Calculated properties

monoclinic ZrO2 (space group P21/c), Se on O's site, on the O site with 3 Zr neighbours at a mean 2.09 Å, net spin 0 μB at charge +2 and 1 μB at charge +1, in a metastable form at charge +2 by HISS (remark: it has rearranged away from the named sites; one charge is never the lowest (negative U); such values missed their lab check) → vertical photoluminescence energy for electron capture at charge +2 0.77 eV, vertical photoionization energy for electron emission from charge state +1 5.07 eV
cubic BAs (space group F-43m), Cr on B's site, net spin 2 μB at charge +1 and 3 μB at charge 0 by r2SCAN meta-GGA (remark: may be a broken-symmetry spin state; such energies were too low in their lab check) → vertical photoluminescence energy for electron capture at charge +1 0.90 eV, vertical photoionization energy for electron emission from charge state 0 1.27 eV, vertical emission energy for radiative hole capture at charge state 0 0.11 eV, vertical photoionisation energy for hole release from charge state +1 0.47 eV